First-principles data

decomposition of adsorbed CHCHO to adsorbed HCO and adsorbed CH on the Mo(321) surface by harmonic transition-state theory on rev-vdW-DF2 (remark: this method missed its lab check on barriers) => log10 k_fwd (s⁻¹) at 200 °C 4.1, log10 k_fwd (s⁻¹) at 300 °C 5.7, log10 k_fwd (s⁻¹) at 400 °C 6.8, common logarithm of the rate constant of the back reaction in s⁻¹ per site, at 300 °C and unit coverages 3.7
conversion of surface-bound cyclo[CH(O)CH2CH2CHCHCH] to cyclo[CH(O)CH2CHCHCHCH] by O adatoms, with OH* as co-product, on Ru(10-15) by harmonic transition-state theory on r2SCAN+rVV10//rev-vdW-DF2 (remark: the same calculation in rev-vdW-DF2 missed its lab check on barriers) => 200 °C forward rate constant per site at unit coverages, log10(k/s⁻¹) -1.5, 300 °C forward rate constant per site at unit coverages, log10(k/s⁻¹) 1.1, 400 °C forward rate constant per site at unit coverages, log10(k/s⁻¹) 2.9, common logarithm of the rate constant of the back reaction in s⁻¹ per site, at 300 °C and unit coverages -0.8